First-principles data

cubic aluminium antimonide, interstitial Ru atom / r²SCAN+rVV10 / distance from the Ru atom to its nearest neighbour, Al (charge -2) 2.40 Å